monoclinic CsAuTe<sub>2</sub>Se [#15] by r2SCAN => directionally averaged hole effective mass (harmonic mean) 0.758 m_e
Mg3HgTe2Se2 [Cmm2] by r2SCAN (remark: doubtful) => directionally averaged hole effective mass (harmonic mean) 0.342 m_e
Hg2Zn3S4Se [Cm] by BEEF-vdW => directionally averaged hole effective mass (harmonic mean) 0.247 m_e
MgHgTeSe [Pm] by GLLB-SC => directionally averaged hole effective mass (harmonic mean) 0.511 m_e
GeSSe [P21/c] by r2SCAN+D3(BJ) => directionally averaged hole effective mass (harmonic mean) 0.663 m_e
monoclinic AgCdGaTe<sub>3</sub> [#8] by r2SCAN+D3(BJ) (remark: doubtful) => directionally averaged hole effective mass (harmonic mean) 0.141 m_e
SnSi3S6 [R3] by LDA => directionally averaged hole effective mass (harmonic mean) 0.655 m_e
monoclinic MgBrAt [#12] by optPBE-vdW (remark: doubtful) => directionally averaged hole effective mass (harmonic mean) 0.656 m_e